{"compound": "AlHf3N2", "space_group": "#194", "method": "DFT (r2SCAN)", "atomic volume [Å³/atom]": 14.2}
{"compound": "LiNbO3-type MgO3Sn", "method": "hybrid DFT (HSE06)", "E_form [eV atom⁻¹]": -2.13}
{"compound": "Ga2Se5", "space_group": "#12", "method": "HSE06 with spin-orbit coupling", "computed E_gap [eV]": 1.83}
{"compound": "HgZr", "space_group": "#123", "method": "rev-vdW-DF2", "crystallographic density Dx [g/cm^3]": 11.54, "formation energy with respect to competing phases [meV/atom]": -53, "electronic DOS g(EF) [per eV per atom]": 1.03}
{"compound": "Au10Ga16Na5(0001) slab", "space_group": "#176", "method": "DFT (r2SCAN)", "remark": "perhaps lowered by a distortion", "surface energy per unit area [J/m²]": 0.77}
{"compound": "Ca2BiScO6", "space_group": "P21/c", "method": "DFT (r2SCAN)", "bulk elastic modulus [GPa]": 146}
{"compound": "CrNb4Si3", "space_group": "#140", "method": "r2SCAN, Reuss's bound at 300 K", "r2SCAN Reuss-averaged bulk modulus at 300 K [GPa]": 180.5}
{"compound": "Sc3GeS2", "space_group": "Immm", "system": "wavelength: 633, thickness: 10", "method": "PBEsol, for the best-conducting or the mean polarisation", "remark": "above a zero of ε1 at 1.09 eV that is too damped to count", "energy ħω_pl of the lowest plasma resonance (highest-conductivity or mean polarisation) [eV]": 17.91}